Computed values

formula, case, functional, remark, result
amorphous In-Ga-Zn oxide (In:Ga:Zn = 2:2:1), "In atom (bonded to 5 O at 2.08 to 2.33 Å), defect-free, quenched sample 4", LAK on r2SCAN geometries, "such values missed their lab check, which had only other elements; a learned potential made the glass; the sign means little, as η is near 1", ¹¹⁵In C_Q -193 MHz
a-In-Zn-O (cation ratio In:Zn = 1:1), "In atom (bonded to 6 O at 2.08 to 2.50 Å), defect-free, melt-quenched sample 2", LAK on r2SCAN geometries, "such values missed their lab check, which had only other elements; a learned potential made the glass", ¹¹⁵In C_Q -248 MHz
a-InGaZnO4 at a low density of 5.53 g/cm³, "In atom (bonded to 6 O at 2.11 to 2.32 Å), defect-free, melt-quenched sample 1", r2SCAN with semicore states, "such values missed their lab check, which had only other elements; a learned potential made the glass", ¹¹⁵In C_Q -179 MHz
amorphous In-Ga-Zn-O (In:Ga:Zn = 2:1:1), "In atom (bonded to 5 O; 2.70 Å from the defect) at an O vacancy (charge +2; the missing O was bonded to 2 In and 2 Zn; nearest metals Zn at 1.8 Å, Zn at 2.1 Å, In at 2.3 Å, In at 2.7 Å and Ga at 3.3 Å)", LAK on r2SCAN geometries, "such values missed their lab check, which had only other elements; a learned potential made the glass; includes a lasting rearrangement of the glass", ¹¹⁵In C_Q -192 MHz
amorphous In-Ga-Zn-O (In:Ga:Zn = 2:1:2), "In atom (bonded to 6 O; 3.56 Å from the defect) at interstitial H (charge -1; as a hydroxyl; nearest metals Ga at 2.3 Å, In at 2.4 Å, In at 2.6 Å, Zn at 2.7 Å and In at 2.9 Å)", LAK on r2SCAN geometries, "such values missed their lab check, which had only other elements; a learned potential made the glass; metals trap two of the electrons, and in HSE06 such forms are almost never as stable as charge +1", ¹¹⁵In C_Q 136 MHz
a-In-Ga-O (cation ratio In:Ga = 1:1), "In atom (bonded to 5 O and 1 H; to 5 O without the defect; 1.98 Å from the defect) at interstitial H (charge -1; as H on metal; nearest metals Ga at 1.7 Å, In at 2.0 Å, Ga at 3.3 Å, In at 3.3 Å and In at 3.4 Å)", LAK on r2SCAN geometries, "such values missed their lab check, which had only other elements; a learned potential made the glass; usually not the lowest form at this charge", ¹¹⁵In C_Q -210 MHz
amorphous In-Ga-Zn-O (In:Ga:Zn = 2:3:1), "In atom (bonded to 5 O; to 6 O without the defect; 2.30 Å from the defect) at an O vacancy (charge 0; the missing O was bonded to 1 In and 2 Ga; nearest metals Ga at 1.4 Å, Ga at 1.7 Å, In at 2.3 Å, Ga at 3.5 Å and Zn at 3.6 Å)", r²SCAN, "such values missed their lab check, which had only other elements; a learned potential made the glass", ¹¹⁵In C_Q -202 MHz; EFG asymmetry parameter η 0.33
amorphous In2O3 (a-In2O3), "In atom (bonded to 6 O; 3.85 Å from the defect) at an O vacancy holding one H (charge -1; as H on metal; the missing O was bonded to 3 In; nearest metals In at 1.4 Å, In at 1.9 Å, In at 2.3 Å, In at 3.1 Å and In at 3.8 Å)", r²SCAN, "such values missed their lab check, which had only other elements; a learned potential made the glass; metals trap two of the electrons, and in HSE06 such forms are almost never as stable as charge +1", ¹¹⁵In C_Q -288 MHz; EFG asymmetry parameter η 0.89